{"compound": "Nb1 Sc1 Si1", "space_group": "I4/mmm", "method": "DFT-r2SCAN", "lattice constant a [Å]": 3.875, "lattice constant c [Å]": 14.77, "density [g/cm³]": 4.972, "mean distance to the nearest neighbour [Å]": 2.769, "shortest distance between two atoms [Å]": 2.740}
{"compound": "As7 Cu6 Pb1 Pt2 Sr4", "space_group": "Cm", "system": "intermediate pair", "method": "rev-vdW-DF2", "density of states within about 0.4 eV of the Fermi level [states/eV per atom]": 0.364}
{"compound": "Cs2 I4 Mg1(100)", "space_group": "I4/mmm", "system": "thickness t = 14.5 Å", "method": "DFT-HSE06", "computed smallest direct gap [eV]": 3.727}
{"compound": "strontium nitride hydride", "space_group": "R-3m", "system": "Vac_Sr⁰ center, 28-atom simulation cell", "method": "AK13", "net spin moment of the cell [μB]": 2, "largest spin moment on one atom [μB]": 0.460}
{"compound": "C1 Ti1 Zr1(001)", "space_group": "C2/m", "system": "thickness t = 10.8 Å", "method": "vdW-DF-cx", "computed band gap [eV]": 0.00}
{"compound": "Cu4 Ir3 Pt1", "space_group": "C2/m", "system": "Au_Cu center (next to 6 Cu and 6 Ir), sublattice concentration 1/16", "method": "DFT-HSE06", "substitution energy [eV]": 0.20}
{"compound": "Cu4Zn3", "space_group": "I4/mmm", "system": "Ga substituting for Zn (next to 6 Cu and 8 Zn), 1 in 15", "method": "DFT-PBEsol", "density of states within about 0.4 eV of the Fermi level [states/eV per atom]": 0.256}
{"compound": "HfZr3Sn2S4Se8", "space_group": "Cm", "method": "r2SCAN+D3(BJ)", "computed band gap [eV]": 0.64}
{"compound": "Mg2 Pb5 Se7", "space_group": "P-1", "system": "Na_Mg center, sublattice concentration 1/4", "method": "DFT-PBEsol", "substitution energy [eV]": 0.68}
{"compound": "Cr1 Ge1 Mn1 V1", "space_group": "F-43m", "method": "DFT-r2SCAN", "remark": "doubtful", "net magnetic moment [μB per atom]": 0.50}
{"compound": "Mo1 Nb1 W4(010)", "space_group": "Amm2", "system": "thickness t = 9.5 Å", "method": "DFT-r2SCAN", "mean distance to the nearest neighbour [Å]": 2.604, "distance between the film's outermost nuclei [Å]": 7.865, "shortest distance between two atoms [Å]": 2.452}
{"compound": "Al1 B3 N1 P3", "space_group": "Amm2", "method": "r2SCANh", "computed band gap [eV]": 1.13}
{"compound": "As4 Ca5 P4(010)", "space_group": "C2/m", "system": "thickness t = 18.1 Å", "method": "HISS", "computed band gap [eV]": 2.14}
{"compound": "Cu1 Rh1 Si2 Zr1(100)", "space_group": "I-4m2", "system": "thickness t = 3.7 Å", "method": "DFT-PBEsol", "computed band gap [eV]": 0.00}
{"compound": "Mo5 Ti2", "space_group": "R-3m", "system": "vanadium substitutional on molybdenum (site 2 of 3), sublattice concentration 1/20", "method": "DFT-HSE06", "density of states within about 0.4 eV of the Fermi level [states/eV per atom]": 0.705}
{"compound": "InSbO3", "system": "Hg substituting for In in a sheet, 1 in 6", "method": "DFT-PBEsol", "lattice constant a [Å]": 5.428, "height between the outermost atoms [Å]": 4.176, "mean distance from the doped site to its 6 nearest neighbours [Å]": 2.305, "change in area per atom [%]": 1.110}
{"compound": "NaTl2CrCl6", "space_group": "P-3m1", "system": "(11-20) surface, 10.3 Å film", "method": "DFT-PBEsol", "net magnetic moment [μB per atom]": 0.30}
{"compound": "Pt3 S8 Sn1", "space_group": "P-3m1", "method": "HSE06+D3", "energy of mixing from SnS2 and PtS2 in the P-3m1 structure [meV/atom]": -6.020}
{"compound": "CmPd3", "space_group": "Pm-3m", "system": "neutral Cm vacancy, 32-atom cell", "method": "DFT-PBEsol", "remark": "doubtful", "density of states within about 0.4 eV of the Fermi level [states/eV per atom]": 0.841}
{"compound": "Ca3VN3", "space_group": "Cmcm", "system": "Co substituting for V, 1 in 4", "method": "TM", "net spin moment of the cell [μB]": 2, "largest spin moment on one atom [μB]": 1.362}
{"compound": "Ag2 Mg1 Sc4 Zn1", "space_group": "R-3m", "system": "In_Mg center, sublattice concentration 1/4", "method": "DFT-PBEsol", "substitution energy [eV]": -1.05}
{"compound": "W2Co", "space_group": "I4/mcm", "method": "DFT-PBEsol", "formation energy [eV per atom]": -0.02}
{"compound": "Al2 Se5", "space_group": "C2/m", "system": "two-dimensional structure, number of layers: 2", "method": "TASK", "electron affinity [eV]": 3.46}
{"compound": "Al1 O6 Ta2(100)", "space_group": "P4_2/mnm", "system": "thickness t = 7.0 Å", "method": "DFT (LDA)", "remark": "doubtful: it includes the strain energy of another functional's geometry", "surface energy [J/m²]": 1.47}
{"compound": "Ca2 Ga4 Sr1 Zn5", "space_group": "C2", "method": "WC", "remark": "doubtful: it includes the strain energy of another functional's geometry", "formation energy [eV per atom]": -0.34}
{"compound": "Au4 Mg4 Sr3", "space_group": "Immm", "system": "Vac_Sr⁰ center (14-fold site), 33-atom simulation cell", "method": "DFT-PBEsol", "density of states within about 0.4 eV of the Fermi level [states/eV per atom]": 0.459}
{"compound": "cesium iodate", "space_group": "Pmn2_1", "system": "N_O center (5-fold site), sublattice concentration 1/18", "method": "DFT-PBEsol", "remark": "doubtful: it relaxed to a cell whose proportions differ from the given one's by over 8%", "net spin moment of the cell [μB]": 1, "largest spin moment on one atom [μB]": 0.647}
{"compound": "As3 Cu1 Ni4 Y2", "space_group": "P-4m2", "method": "MS1", "density of states within about 0.4 eV of the Fermi level [states/eV per atom]": 0.530}
{"compound": "Pd1 Sn2 Sr1 Zn1", "system": "(100) surface slab, approximately 9 Å thick, indexed in the ordered unit cell, with Pt on the outermost Pd sites", "method": "DFT-r2SCAN", "remark": "doubtful", "density of states within about 0.2 eV of the Fermi level [states/eV per atom]": 0.524}
{"compound": "Cd2 Hg1 Mg2 S5(010)", "space_group": "Cm", "system": "thickness t = 6.1 Å", "method": "HISS", "remark": "doubtful: it includes the strain energy of another functional's geometry", "surface energy [J/m²]": 0.52}
{"compound": "Ag4 Al1 Cu3", "space_group": "R3m", "system": "Pd_Ag center (site 1 of 4), sublattice concentration 1/16", "method": "DFT-r2SCAN", "density of states within about 0.4 eV of the Fermi level [states/eV per atom]": 0.267}
{"compound": "NbPd", "space_group": "C2/m", "system": "(100) surface, 18.1 Å film", "method": "r2SCAN+SOC", "surface energy [J/m²]": 1.93}